When the open [112̄] step on the (111) surface of NiSi₂ (fluorite structure, unreconstructed, terrace ending in a whole Si-Ni-Si layer, one layer high, from the vicinal (021) surface with terraces 3.8 Å wide, third lowest-energy edge termination in PBEsol at midway chemical potentials, whose least coordinated atom is Si with 4 neighbours, stoichiometric) is calculated with PBEsol (remark: such dipoles came out smaller than the few measured ones), the electric dipole moment of one repeat length of step (positive for work function change ΔΦ < 0) is -0.268 D.

We ran RPBE on rescaled PBEsol geometries on the close-packed B-type step (triangular microfacet) on the (111) surface of CoSi₂ (cubic fluorite, unreconstructed, terrace termination: full Si-Co-Si layer, step height: one layer, vicinal plane: (110), terrace width: 4.3 Å, edge: lowest in PBEsol energy at midpoint μ, least coordinated edge atom: Co (CN 6), edge composition: stoichiometric) (remark: such dipoles came out smaller than the few measured ones) and found that its electric dipole moment of one repeat length of step (positive for work function change ΔΦ < 0) is 0.113 D.

When the close-packed A-step edge (square microfacet) on the (111) face of Rh (Fm3̄m) (vicinal model: unreconstructed (557), single-height steps, terrace width = 13.1 Å) is calculated with LDA on rescaled PBEsol geometries (remark: such dipoles came out smaller than the few measured ones), the electric dipole moment of one repeat length of step (positive for work function change ΔΦ < 0) is 0.145 D.

We ran PBEsol on the surface step with line direction [11̄1] on the (110) plane of MoSi₂ (C11b structure, unreconstructed, one layer high, from the vicinal (2 1 -1) surface with terraces 5.9 Å wide, second lowest-energy edge termination in PBEsol at midway chemical potentials, whose least coordinated atom is Si with 5 neighbours, with 1 more Si atom per period than the crystal and its terraces would have) (remark: such dipoles came out smaller than the few measured ones) and found that its electric dipole moment of one repeat length of step (positive for work function change ΔΦ < 0) is -0.598 D.

We ran RPBE on rescaled PBEsol geometries on the step along [-12-10] (that of faces tilted towards (0001)) on the (10-11) surface of Ru (P63/mmc) (unreconstructed, terrace ending in a close pair of planes, one layer high, from the vicinal (20-23) surface with terraces 10.8 Å wide, second lowest-energy edge termination in PBEsol, whose least coordinated atom is Ru with 7 neighbours) (remark: such dipoles came out smaller than the few measured ones) and found that its electric dipole moment of one repeat length of step (positive for work function change ΔΦ < 0) is 0.185 D.

When the A step (close-packed, with a square microfacet) on the N-ended (111) surface of TiN (Fm-3m) (unreconstructed, one layer high, from the vicinal (112) surface with terraces 6.9 Å wide, lowest-energy edge termination in PBEsol at midway chemical potentials, whose least coordinated atom is N with 3 neighbours, with 0.33 fewer N atoms per period than the crystal and its terraces would have) is calculated with r2SCAN+rVV10 on rescaled PBEsol geometries (remark: such dipoles came out smaller than the few measured ones), the electric dipole moment of one repeat length of step (positive for work function change ΔΦ < 0) is 1.071 D.

When the surface step with line direction [11̄0] on the (110) plane of Cu (Fm3̄m) (vicinal model: unreconstructed (7 7 1̄), single-height steps, terrace width = 12.5 Å) is calculated with RPBE on rescaled PBEsol geometries (remark: rough, as it depends on the slab's thickness; such dipoles came out smaller than the few measured ones), the electric dipole moment of one repeat length of step (positive for work function change ΔΦ < 0) is -0.028 D.

When the surface step with line direction [11̄0] on the (110) plane of RuAl (Pm3̄m) (stepped (4 4 1̄) surface, 11.9 Å terraces separated by unreconstructed monolayer-high steps, edge termination favored by PBEsol at the middle of the chemical potential range, least coordinated site Al with 7 neighbors, 0.5 Al atoms per period above the bulk-plus-terrace count) is calculated with PBEsol (remark: such dipoles came out smaller than the few measured ones), the electric dipole moment of one repeat length of step (positive for work function change ΔΦ < 0) is 0.099 D.